HISS run on diamond cubic Si, Pt_{Si}-S_{Si} associate, total magnetic moment 1 μB for q = -1 and 0 μB for q = -2, metastable configuration at q = -1 (remark: it has rearranged away from the named sites; one charge is never the lowest (negative U); this method missed its lab check) finished: (2−/−) defect level above the top of the valence band = 0.53 eV, (2−/−) defect level below the bottom of the conduction band = 0.89 eV
r2SCAN with HSE06 band edges + a hydrogenic model with r2SCAN's band mass run on MgZnO2 (Pmc21), Al on Zn's site, an ordered alloy (remark: the host's gap may be too narrow; this method missed its lab check) finished: (0/+) defect level above the top of the valence band = 3.78 eV, donor ionization energy (0/+) = 0.08 eV
hybrid DFT (HSE06) run on Ni_ad on free-standing 1L 2H-WSe2 at ε_biax = −2% (remark: such values missed their lab check) finished: (0/+) defect level above the top of the valence band = 0.65 eV, donor ionization energy (0/+) = 1.50 eV, (+1/0) transition level referenced to vacuum = -4.76 eV
DD-r2SCAN run on monoclinic HfO2 (P21/c), W on Hf's site next to interstitial H, net spin 2 μB at charge -1 and 1 μB at charge -2, in a metastable form at charge -1 finished: (2−/−) defect level above the top of the valence band = 5.53 eV, (2−/−) defect level below the bottom of the conduction band = 1.05 eV
r2SCAN with HSE06 band edges run on ordered Hf0.5Zr0.5O2 (P-1), point defect Rh_{Zr}, ordered alloy (remark: less sure for a partly filled d or f shell; a charge may not be stable; an unsure finite-size correction; the carriers may be the host's own; the host's gap may be too narrow) finished: (5−/3−) defect level above the top of the valence band = 5.17 eV, (5−/3−) defect level below the bottom of the conduction band = 0.21 eV
DD-r2SCAN run on zinc-blende InP (F-43m), Re on In's site, in its lowest form at each charge finished: (+/2+) defect level above the top of the valence band = 0.27 eV, shift per unit pressure of the (+2/+1) defect level measured from the valence band edge, E_T − E_V = -30 meV/GPa, pressure coefficient of the depth of the (+2/+1) charge transition level below the conduction band edge = 118 meV/GPa
DFT (r2SCAN) run on alpha-Al2O3 (R-3c), interstitial Ag, net spin 0 μB at charge +1 and 1 μB at charge 0 (remark: the same atoms are lower as another defect; one charge is never the lowest (negative U); this method missed its lab check) finished: (0/+) defect level above the top of the valence band = 6.11 eV, donor ionization energy (0/+) = 1.04 eV
G0W0@r2SCAN + r2SCAN+rVV10 relaxation energies run on ordered Mg0.75Cd0.25Te (P-43m), point defect N_{i}, ordered alloy (remark: a lower state may be missing; spin-orbit coupling matters here, and is left out; the host's gap may be too narrow; not converged with the cell's size; not checked against measurements) finished: acceptor ionization energy (−/0) = 1.56 eV
DD-RSH-CAM run on ferroelectric LiTaO3 (R3c), Fe on Ta's site (remark: less sure for a partly filled d or f shell; an unsure finite-size correction; a charge may not be stable; the carriers may be the host's own; this method missed its lab check) finished: (4+/5+) defect level above the top of the valence band = 1.21 eV, (4+/5+) defect level below the bottom of the conduction band = 5.34 eV
HSEsol run on monoclinic Ga2O3, Hf_{Ga}-Mg_{Ga} associate, most stable configuration of each charge state (remark: not checked against measurements) finished: (0/+) defect level above the top of the valence band = 0.41 eV, shift per unit pressure of the (+1/0) defect level measured from the valence band edge, E_T − E_V = -7 meV/GPa, pressure coefficient of the depth of the (+1/0) charge transition level below the conduction band edge = 51 meV/GPa
hybrid DFT (HSE06) run on m-ZrO2, Cl_{O}-La_{Zr} associate, most stable configuration of each charge state (remark: its two charges lie on unlike sites or axes; not checked against measurements) finished: (0/2+) defect level above the top of the valence band = 0.76 eV, shift per unit pressure of the (+2/0) defect level measured from the valence band edge, E_T − E_V = -12 meV/GPa, pressure coefficient of the depth of the (+2/0) charge transition level below the conduction band edge = 9 meV/GPa
hybrid DFT (HSE06) run on wurtzite GaN, Mn_{Ga}-Sn_{Ga} associate, most stable configuration of each charge state (remark: not checked against measurements) finished: (0/+) defect level above the top of the valence band = 1.25 eV, shift per unit pressure of the (+1/0) defect level measured from the valence band edge, E_T − E_V = 15 meV/GPa, pressure coefficient of the depth of the (+1/0) charge transition level below the conduction band edge = 23 meV/GPa